Calculated properties

| Compound | Symmetry | Case | Theory | Remark | Result |
|---|---|---|---|---|---|
| In2AuSb3 | P-3m1 | on the lattice of In2GaSb3 | DFT-r2SCAN | - | mean distance to the closest neighbouring atom 2.906 Å; mean distance between the gold site and the 6 closest atoms 2.818 Å |
| chalcopyrite cadmium silicon phosphide | - | lattice parameters set to CdSiAs2 values | DFT-PBEsol | - | mean distance to the closest neighbouring atom 2.419 Å; mean distance between the phosphorus site and the 4 closest atoms 2.498 Å |
| GeSi3 | P3m1 | +1.6% uniaxial strain along [0001], other dimensions held | DFT-PBE | - | mean distance to the closest neighbouring atom 2.402 Å; smallest first-neighbour distance of silicon 2.392 Å; maximum first-shell bond length around silicon 2.470 Å |
| KSb2 | Fd-3m | lattice parameters set to KBi2 values | DFT-r2SCAN | - | mean distance to the closest neighbouring atom 3.568 Å; mean distance between the antimony site and the 6 closest atoms 3.374 Å |
| InNi2Sb | Pmma | under uniaxial strain of +2% in the [001] direction, other dimensions fixed | DFT-PBE | - | mean distance to the closest neighbouring atom 2.598 Å; smallest first-neighbour distance of nickel 2.557 Å; maximum first-shell bond length around nickel 2.666 Å |
| ZrHf2GeO8 | P2/m | ε_biax = -1.5% in the (001) plane, all other strains zero | DFT-r2SCAN | - | mean distance to the closest neighbouring atom 1.980 Å; smallest first-neighbour distance of zirconium 2.063 Å; maximum first-shell bond length around zirconium 2.092 Å |
| AlIr | Pm-3m | lattice parameters set to CoAl values | DFT-PBE | - | mean distance to the closest neighbouring atom 2.469 Å; mean distance between the iridium site and the 8 closest atoms 2.469 Å |
| BiPN2F2 | - | 2D form | DFT-PBEsol | - | mean distance to the closest neighbouring atom 1.682 Å; vertical distance between the top and bottom atoms 4.515 Å; mean distance between the phosphorus site and the 4 closest atoms 1.589 Å |
| Al5CuPt2 | Pm | ε_biax = +3% in the (010) plane, all other strains zero | DFT-r2SCAN | - | mean distance to the closest neighbouring atom 2.618 Å; smallest first-neighbour distance of copper 2.673 Å; maximum first-shell bond length around copper 3.018 Å |
| GaInSe3 | - | 2D form, uniaxial strain of -1% in the sheet plane, transverse to the shortest primitive vector | DFT-PBE | - | mean distance to the closest neighbouring atom 2.518 Å; vertical distance between the top and bottom atoms 6.552 Å; smallest first-neighbour distance of gallium 2.359 Å; maximum first-shell bond length around gallium 2.545 Å; in-plane lateral strain 0.354 % |
| Sn3Hg3Ni4 | P2/m | ε_biax = +1.5% in the (001) plane, all other strains zero | DFT-PBE | - | mean distance to the closest neighbouring atom 2.684 Å; smallest first-neighbour distance of nickel 2.671 Å; maximum first-shell bond length around nickel 3.025 Å |
| Mo4SSe7 | P3m1 | ε_biax = +1.6% in the (0001) plane, all other strains zero | PBE+D3(BJ) | - | mean distance to the closest neighbouring atom 2.519 Å; smallest first-neighbour distance of selenium 2.535 Å; maximum first-shell bond length around selenium 2.544 Å |
| Si2GeSn | P-4m2 | ε_biax = +2% in the (001) plane, all other strains zero | DFT-PBEsol | - | mean distance to the closest neighbouring atom 2.503 Å; smallest first-neighbour distance of silicon 2.473 Å; maximum first-shell bond length around silicon 2.593 Å |
| TiZrSi4 | C2/m | ε_biax = +1% in the (010) plane, all other strains zero | DFT-r2SCAN | - | mean distance to the closest neighbouring atom 2.529 Å; smallest first-neighbour distance of silicon 2.341 Å; maximum first-shell bond length around silicon 2.914 Å |
| Mo3TiSe4Te4 | Pm | ε_biax = +2.4% in the (001) plane, all other strains zero | rev-vdW-DF2 | - | mean distance to the closest neighbouring atom 2.628 Å; smallest first-neighbour distance of titanium 2.533 Å; maximum first-shell bond length around titanium 2.823 Å |
| cubic ceria | - | shear strain of +3% between the [110] and [001] directions | DFT-PBE | - | mean distance to the closest neighbouring atom 2.335 Å; smallest first-neighbour distance of cerium 2.335 Å; maximum first-shell bond length around cerium 2.397 Å |
| MgLa | Pm-3m | lattice parameters set to LaZn values | DFT-PBEsol | - | mean distance to the closest neighbouring atom 3.192 Å; mean distance between the magnesium site and the 8 closest atoms 3.192 Å |
| sellaite (magnesium fluoride) | - | ε_biax = +1% in the (001) plane, all other strains zero | DFT-PBEsol | - | mean distance to the closest neighbouring atom 2.005 Å; smallest first-neighbour distance of fluorine 2.005 Å; maximum first-shell bond length around fluorine 2.005 Å |
| Mg4Se3S | Pm-3m | shear strain of +1.2% between the [001] and [110] directions | DFT-PBE | - | mean distance to the closest neighbouring atom 2.719 Å; smallest first-neighbour distance of selenium 2.719 Å; maximum first-shell bond length around selenium 2.719 Å |
| GeBiInTe4 | - | sheet | DFT-r2SCAN | - | mean distance to the closest neighbouring atom 2.975 Å; vertical distance between the top and bottom atoms 10.69 Å; unit-cell parameter a 4.305 Å; mean distance between the indium site and the 6 closest atoms 3.037 Å |
| CuAg | P4/mmm | under uniaxial strain of +3% in the [001] direction, other dimensions fixed | DFT-r2SCAN | - | mean distance to the closest neighbouring atom 2.754 Å; smallest first-neighbour distance of silver 2.754 Å; maximum first-shell bond length around silver 2.774 Å |
| HfNi6Ge3Si3 | P-6m2 | -2.25% biaxial strain in the (0001) plane, other dimensions held | DFT-PBEsol | - | mean distance to the closest neighbouring atom 2.387 Å; smallest first-neighbour distance of silicon 2.349 Å; maximum first-shell bond length around silicon 2.622 Å |
| α-tellurium dioxide | - | ε_biax = +1.6% in the (001) plane, all other strains zero | DFT-PBE | - | mean distance to the closest neighbouring atom 1.908 Å; smallest first-neighbour distance of oxygen 1.908 Å; maximum first-shell bond length around oxygen 1.908 Å |
| Hg4TeSeS2 | Cm | - | DFT-r2SCAN | doubtful | mean distance to the closest neighbouring atom 2.619 Å; unit-cell parameter a 16.09 Å |
| Co2Pd2GeSi | P-6m2 | lattice parameters set to Pd2Ir2GeSi values | DFT-PBEsol | - | mean distance to the closest neighbouring atom 2.484 Å; mean distance between the cobalt site and the 14 closest atoms 2.780 Å |
| Al3InAs4 | P-43m | +1% uniaxial strain along [110], other dimensions held | DFT-PBE | - | mean distance to the closest neighbouring atom 2.517 Å; smallest first-neighbour distance of aluminum 2.499 Å; maximum first-shell bond length around aluminum 2.507 Å |
| germanium monosulfide | R3m | ε_biax = +1.5% in the (0001) plane, all other strains zero | DFT (LDA) | - | mean distance to the closest neighbouring atom 2.562 Å; smallest first-neighbour distance of sulfur 2.562 Å; maximum first-shell bond length around sulfur 2.829 Å |
| GaBAs2 | R3m | ε_biax = +2% in the (10-10) plane, all other strains zero | DFT-PBEsol | - | mean distance to the closest neighbouring atom 2.198 Å; smallest first-neighbour distance of boron 2.092 Å; maximum first-shell bond length around boron 2.263 Å |
| Sn3Cd2MgO6 | P3m1 | lattice parameters set to MgCd2Zn3O6 values | DFT-PBE | - | mean distance to the closest neighbouring atom 2.055 Å; mean distance between the tin site and the 4 closest atoms 2.165 Å |
| ReMoW2S8 | P-6m2 | ε_biax = +2% in the (0001) plane, all other strains zero | PBE+D3(BJ) | - | mean distance to the closest neighbouring atom 2.411 Å; smallest first-neighbour distance of sulfur 2.388 Å; maximum first-shell bond length around sulfur 2.421 Å |
| ZnAs | Pbca | +2.4% uniaxial strain along [010], other dimensions held | DFT-PBE | - | mean distance to the closest neighbouring atom 2.499 Å; smallest first-neighbour distance of arsenic 2.469 Å; maximum first-shell bond length around arsenic 2.721 Å |
| Ti2HfBa3O9 | P4mm | ε_biax = -3.6% in the (001) plane, all other strains zero | DFT-PBE | - | mean distance to the closest neighbouring atom 2.114 Å; smallest first-neighbour distance of oxygen 1.867 Å; maximum first-shell bond length around oxygen 2.116 Å |